Relaxed structures from a DFT study of the gas-phase ligand exchange Al(CH3)2Cl + SiH(CH3)3 → AlH(CH3)2 + SiCl(CH3)3

They can include metastable forms and fragments. Learned potentials proposed many of the starting structures.

The reactants' complex (1 Al, 5 C, 1 Cl, 16 H and 1 Si atoms, singlet), relaxed in ωB97X-D3(BJ):
24
pbc="F F F"
Al -0.01 -1.784 0.71
C 1.575 -2.088 1.8
H 1.522 -3.07 2.301
H 1.676 -1.328 2.593
H 2.5 -2.078 1.199
C -0.309 -2.58 -1.044
H -0.39 -3.678 -0.955
H 0.525 -2.378 -1.737
H -1.24 -2.226 -1.516
Cl -1.782 -1.266 1.801
C -1.664 0.833 -1.235
H -2.151 1.769 -1.556
H -2.386 0.253 -0.644
H -1.404 0.258 -2.137
Si -0.15 1.243 -0.24
H 0.528 -0.051 0.184
C 1.159 2.072 -1.278
H 1.423 1.458 -2.152
H 0.79 3.043 -1.646
H 2.075 2.256 -0.696
C -0.514 2.184 1.32
H -0.945 3.168 1.072
H 0.404 2.353 1.904
H -1.232 1.638 1.948
